Calculated properties

1. dissociation of WO2Cl2* into WOCl2* and O* on the Si-terminated (112) surface of tetragonal WSi2 precovered with 12.1 O atoms/nm², slab cell with a surface area of 1.24 nm²: harmonic transition-state theory on rev-vdW-DF2 (remark: this method missed its lab check on clean surfaces' barriers; the barrier may be far too high, as the path may not begin at the reactant's lowest pose; the surface itself rearranges; the layer rearranges into a higher form than its reference, and a lower one may exist; may include a further rebuilding of the surface; only an estimate, as no saddle converged; may be too fast, as any rise to the separated fragments isn't counted) log10 of the unblocked reaction probability per gas-surface encounter at 300 °C (no blocking by the layer) -0.5
2. reaction Ir(EtCp)(chd)* → Ir(chd)* + (EtCp)* on Ir(211) precovered with 5.5 H per nm², 1.82 nm² cell, chd: 1,3-cyclohexadiene: harmonic transition-state theory on RPBE//rev-vdW-DF2 (remark: may be too fast, as any rise to the separated fragments isn't counted) log10 of the unblocked reaction probability per gas-surface encounter at 300 °C (no blocking by the layer) -5.1
3. the reaction H2* → 2 H* on Al-terminated γ-TiAl(110) precovered with 13.9 N per nm², 1.37 nm² cell: harmonic transition-state theory on RPBE//rev-vdW-DF2 (remark: the layer has a lower arrangement that the search missed; the surface itself rearranges; counts from the reactant's rearranged layer; the top may be too high, as its layer is in a higher form than the reactant's; may include a further rebuilding of the surface; a lower path may have been missed) log10 of the unblocked reaction probability per gas-surface encounter at 300 °C (no blocking by the layer) -3.0
4. the reaction Al(C2H5)3* → Al(C2H5)2* + C2H5* on Al-terminated Al3Ta(110) precovered with 5.0 I per nm², 1.4 nm² cell: harmonic transition-state theory on RPBE//rev-vdW-DF2 (remark: the saddle has no imaginary mode on a rigid slab; any barrier to entering the layer is left out; may be too fast, as any rise to the separated fragments isn't counted) log10 of the unblocked reaction probability per gas-surface encounter at 300 °C (no blocking by the layer) -16.2
5. dissociation of adsorbed MoO2Br2 into adsorbed MoOBr2 and O on the Mo-covered, Si-terminated Mo3Si(110) surface (17.7 Mo nm⁻²), slab cell with a surface area of 1.35 nm²: harmonic transition-state theory on r2SCAN+rVV10//rev-vdW-DF2 (remark: the same calculation in rev-vdW-DF2 missed its lab check on clean surfaces' barriers; the barrier may be too high, as the path starts above the reactants' lowest state; may be too fast, as any rise to the separated fragments isn't counted) log10 of the probability of reaction per surface impingement from the gas at 300 °C 0.0
6. *Mo(C6H6)(CO)3 → *Mo(C6H6)(CO)2 + *CO on Mo(110) (CO precoverage 9.1 nm⁻²), slab cell with a surface area of 1.75 nm²: harmonic transition-state theory on r2SCAN+rVV10//rev-vdW-DF2 (remark: the same calculation in rev-vdW-DF2 missed its lab check on clean surfaces' barriers; the barrier may be too high, as the path starts above the reactants' lowest state; any barrier to entering the layer is left out; may be too fast, as any rise to the separated fragments isn't counted) log10 of the unblocked reaction probability per gas-surface encounter at 300 °C (no blocking by the layer) 0.0
7. (CH3)3CNH2* → CH3C(CH2)(CH3)NH2* + H* on Ru(0001) already carrying 7.9 × 10¹⁴ NH/cm², slab cell with a surface area of 1.02 nm²: harmonic transition-state theory on optB88-vdW//rev-vdW-DF2 (remark: the same calculation in rev-vdW-DF2 missed its lab check on clean surfaces' barriers; any barrier to entering the layer is left out; may be too fast, as any rise to the separated fragments isn't counted) log10 of the unblocked reaction probability per gas-surface encounter at 300 °C (no blocking by the layer) -5.5
8. Co(CH2CHCH2)(CO)3* → Co(CO)3* + CH2CHCH2* on Si-terminated CoSi2(111) with 5.4 CH3 nm⁻² preadsorbed, slab cell with a surface area of 1.49 nm²: harmonic transition-state theory on RPBE//rev-vdW-DF2 (remark: the barrier may be far too high, as the path may not begin at the reactant's lowest pose; the surface itself rearranges; a lower path may have been missed; may be too fast, as any rise to the separated fragments isn't counted) log10 of the unblocked reaction probability per gas-surface encounter at 300 °C (no blocking by the layer) -19.2